Calculations on ordered Mg0.5Zn0.5In2O4 [#216] with HSEsol yield a calculated band gap of 3.1 eV.

With DFT (PBEsol), we obtain for a neutral H interstitial in FeN [I-4m2] (under +2.4% of biaxial strain in the (001) plane, 32-atom cell) a mean density of states in a window of roughly ±0.4 eV centred on EF of 0.501 states/eV per atom, an electron spin polarization in an energy window around EF of -4.40 %, a total magnetization of the cell of 2.154 μB and a maximum local spin moment of 1.742 μB.